Computed values

At the r2SCAN meta-GGA level, a Zn atom (neighbours O at 1.94, 1.94, 2.00 and 2.14 Å; nearest metal Zn at 2.90 Å; 3.81 Å from the defect) at interstitial H (charge +1; as a hydroxyl; nearest metals Zn at 2.3 Å, Zn at 2.4 Å, Zn at 2.4 Å, Zn at 2.6 Å and Zn at 2.6 Å) in amorphous ternary oxide containing indium and zinc in a mole ratio of 1 to 3 (remark: such values missed their lab check; a learned potential made the glass) shows a ⁶⁷Zn quadrupolar coupling constant C_Q of 38.5 MHz and an EFG asymmetry parameter η of 0.44.

At the LAK on r2SCAN geometries level, a Zn atom (bonded to 4 O; 3.39 Å from the defect) at interstitial H (charge -1; as H on metal; nearest metals Zn at 1.9 Å, In at 2.0 Å, In at 2.2 Å, Zn at 3.2 Å and Ga at 3.3 Å) in a-In–Ga–Zn–O with cation ratio In:Ga:Zn = 5:1:6 (remark: such values missed their lab check; a learned potential made the glass; usually not the lowest form at this charge) shows a ⁶⁷Zn quadrupolar coupling constant C_Q of 17.3 MHz.

According to r2SCAN meta-GGA, a Zn atom (bonded to 4 O; 1.93 Å from the defect) at an O vacancy (charge 0; the missing O was bonded to 2 Ga and 1 Zn; nearest metals Ga at 1.5 Å, Ga at 1.6 Å, Zn at 1.9 Å, Zn at 3.1 Å and Ga at 3.7 Å) in low-density a-InGaZnO4 model with ρ = 5.24 g·cm⁻³ (remark: such values missed their lab check; a learned potential made the glass) has a ⁶⁷Zn quadrupolar coupling constant C_Q of -20.5 MHz and an EFG asymmetry parameter η of 0.18.

At the LAK on r2SCAN geometries level, a Zn atom (bonded to 5 O at 2.01 to 2.17 Å) in a-In–Ga–Zn–O with cation ratio In:Ga:Zn = 1:1:2 (defect-free quenched configuration #1) (remark: such values missed their lab check; a learned potential made the glass; the sign means little, as η is near 1) shows a ⁶⁷Zn quadrupolar coupling constant C_Q of -17.3 MHz.